r2SCAN-D4//ωB97X-D3(BJ) predicts that the gas-phase dissociation SiCl(NH2)2 → SiCl(NH2) + NH2 (remark: not checked against measurements) has a bond cleavage energy at 0 K of 2.63 eV. HSE06//r2SCAN+rVV10 predicts that the reaction N(surface) + 3/2 F2(g) → 3 F(surface) + 1/2 N2(g) on β-Si₃N₄(10-10) after N → 3 F substitution at 2.3 sites/nm² on the clean surface (1.32 nm² cell) (remark: not checked against measurements; a rebuilt layer, which a real surface needn't reach) has an average reaction energy from zero to this coverage of -14.81 eV. ωB97M-V/SMD//B3LYP-D4 predicts that the first intermediate in the aqueous oxidation of the Ge-Si bond of Ge(GeH3)(SiH3)(OH)-SiH3 (a cluster model of SiGe) by HO2⁻ (3 further explicit waters, etchant at 1 mol/L, multistep oxidation; at this point: with the bond whole) has a Ge(central)–Si(leaving) Wiberg index of 0.89, an intrinsic atomic orbital (IAO) charge on the Ge center of 0.28 e and an IAO partial charge of the leaving silicon atom of 0.59 e. r2SCAN+rVV10 predicts that perovskite SrHfO₃:Ta,N (1 Ta_Hf + 1 N_O per 8 f.u.) (lowest arrangement found, stress-free, space group P1, pseudocubic axes a ≤ b ≤ c) (remark: this method missed its lab check; the cell is polar, so this may be a frozen ferroelectric's response) has a frequency of the a-polarised soft phonon of 196 cm-1, a soft-mode frequency along the b axis of 200 cm-1, a frequency of the c-polarised soft phonon of 200 cm-1, a soft-mode fraction of the ionic dielectric constant along a of 0.37, a relative contribution of the soft mode to the lattice dielectric constant along b of 0.11 and a c-axis soft-mode contribution normalized to the c-axis ionic dielectric constant of 0.20. HSE06-D3(BJ)//r2SCAN+rVV10 gives the etch step (*Ge)2(*GeBr)GeBr + Br2(g) → (*Ge)2GeBr2 + *GeBr2 (Br2 breaking the Ge-Ge dimer bond) on Br-terminated Ge(100)-(2×1) (one Br per dimer atom) (1.28 nm² cell) (remark: its k-points omit Γ, so the gap may be too wide) a calculated Eg of the thin slab before reaction, surface states included of 1.64 eV, a HOMO level of the slab before the etch step (E_vac = 0) of -6.30 eV, a lowest unoccupied level of the slab relative to the vacuum level before reaction of -4.66 eV and a calculated bandgap of the thin slab with surface states in the adsorbed-product configuration of 1.42 eV. transition-state theory on HSE06-D3(BJ)//r2SCAN+rVV10 gives (tert-butylimido)tris(dimethylamido)tantalum adsorbed on methylated amorphous SiO2 (a model of SiOCH), with 2.8 Si-CH3 and 1.4 OH per nm² (1.45 nm² cell, gas at 10 Pa) (remark: not checked against measurements; one patch of a glass that a learned potential made; the slab may have a lower form) a log10(equilibrium coverage) of the molecularly adsorbed species at 250 °C, as a fraction of sites and with reactions neglected of -8.3. rev-vdW-DF2 gives CH₂NH(ads) → CHNH(ads) + H(ads) on Al-terminated RuAl(100) (remark: this method missed its lab check) a barrier height from the adsorbed reactant to the transition state of 0.62 eV and a transition-state energy relative to the gas-phase reactant of -1.13 eV. r2SCAN+rVV10 predicts that zinc blende AlN with Mg on 16.7% of the cation sites and V on 8.33% of the cation sites (stress-free, one quasi-random Al36Mg8V4N48 cell) (remark: the same calculation in HSE06 missed its lab check; a structure has almost no gap, so the k-mesh may be too coarse) has a calculated E_gap (counting any defect levels) of 0.1 eV. ωB97M-V//ωB97X-D3(BJ) gives gaseous MoCl5(NMe3) (name: pentachloro(trimethylamine)molybdenum) an energy change on geometry relaxation after vertical ionization of the neutral (cation breaks into loosely associated fragments) of -0.65 eV and an anion relaxation energy (E_relaxed − E_neutral geometry) of -0.34 eV. r2SCAN+rVV10 predicts that the reaction Cl* + H* → HCl(g) (recombinative desorption; both atoms leave one Ge atom) with both atoms from the first of two neighbouring top atoms that aren't dimerised (GeH-Cl and GeH-H) on otherwise H-covered Si(001)-2×1, with its top two layers of Ge (2.36 nm² cell) has a d(H–Cl) at the TS (bond formed) of 1.59 Å, a d(Ge–H) at the TS (bond cleaved) of 1.69 Å, a d(Ge–Cl) at the TS (bond cleaved) of 2.69 Å and a lower bound on ν‡ (imaginary mode, absolute value) of 694 cm-1. r2SCAN gives an O atom (bonded to 1 Ga and 3 Zn; 3.85 Å from the defect) at an O vacancy (charge 0; the missing O was bonded to 1 In, 1 Ga and 2 Zn; nearest metals Ga at 1.7 Å, In at 1.8 Å, Zn at 1.9 Å, Zn at 2.8 Å and Zn at 2.9 Å) in amorphous 5:1:6 indium-gallium-zinc oxide (remark: such values missed their lab check; a learned potential made the glass) a C_Q (e²qQ/h) of ¹⁷O of 4.26 MHz and an asymmetry parameter η of the electric field gradient tensor of 0.46. RPBE//rev-vdW-DF2 gives the dissociation step Al(CH₃)₃(ad) → Al(CH₃)₂(ad) + CH₃(ad) on Mo(110) precovered with 7.1 × 10¹⁴ CH₃/cm² (1.12 nm² cell) (remark: the layer rearranges into a higher form than its reference, and a lower one may exist; getting through the layer probably has a higher barrier) a transition-state energy relative to the gas-phase reactant of 2.20 eV. r2SCAN predicts that a Ga atom (bonded to 4 O; 2.50 Å from the defect) at an O vacancy holding one H (charge -1; as H on metal; the missing O was bonded to 1 In, 1 Ga and 1 Zn; nearest metals Zn at 1.8 Å, In at 1.8 Å, In at 2.8 Å, In at 2.9 Å and Ga at 3.1 Å) in amorphous 4:2:3 indium-gallium-zinc oxide (remark: not checked against measurements; a learned potential made the glass; metals trap two of the electrons, and in HSE06 such forms are almost never as stable as charge +1; without the cell's charged background, about 0.2 eV higher per unit of positive charge; with the core hole its sign may differ) has an initial-state ΔBE(Ga 1s) vs. the Ga mean in the defect-free film of -0.40 eV and an initial-state chemical shift of the Ga 1s XPS binding energy from the same atom's defect-free value of -0.06 eV. r2SCAN+rVV10 with HSE06 band edges + a hydrogenic model with r2SCAN's band mass predicts that yttrium substituting for germanium (Y_Ge) in orthorhombic germanium selenide (in the growth that favours it most, with chemical potentials relative to the elements of -4.82 eV for Y and 0 eV for Ge) (remark: not converged with the cell's size; not checked against measurements) has a formation energy at the VBM for charge state 0 of 1.74 eV. transition-state theory on rev-vdW-DF2//r2SCAN+rVV10 gives SiH3(NSi2H6) adsorbed on a full inhibitor layer of (dimethylamino)trimethylsilane (bound by SiMe3(NMe2) → SiC5H14N* + ½ H2; 2.0 per nm²) on clean W(110) surface (1.48 nm² cell, gas at 10 Pa) (remark: not checked against measurements; the inhibitors move aside, over an unknown barrier; with estimated vibrations) a log10(equilibrium coverage) of the molecularly adsorbed species at 250 °C, as a fraction of sites and with reactions neglected of 0.0. ωB97X-D3(BJ) gives gaseous TaBr4 a dipole moment μ of 0.01 D.